Calculated properties

LC-ωPBE-D3(BJ)/SMD//B3LYP-D4 predicts that H2PO4⁻-mediated Si–N bond breaking in the Si(NHSiH3)2(NH2)-NHSiH3 cluster model of silicon nitride in water (3 additional explicit H₂O, etchant at 1 mol L⁻¹, associative reaction path) (remark: this method missed its lab check; the change with temperature is unreliable; ωB97M-V's Si-N barriers are far below those from measured etch rates) has a log10 of the Eyring rate per bond in s⁻¹ (80 °C, 1 mol/L of etchant) of 6.2 and a log10 of the Eyring rate per bond in s⁻¹ (160 °C, 1 mol/L of etchant) of 5.4.

HSE06 on r2SCAN geometries predicts that an O atom (bonded to 3 In and 1 Zn; 3.70 Å from the defect) at interstitial H (charge +1; as a hydroxyl; nearest metals Zn at 2.5 Å, In at 2.6 Å, In at 2.6 Å, Zn at 2.7 Å and In at 2.8 Å) in amorphous In-Zn-O with In:Zn = 2:1 (remark: such values missed their lab check; a learned potential made the glass; the sign means little, as η is near 1) has a quadrupole coupling C_Q of ¹⁷O of 1.55 MHz.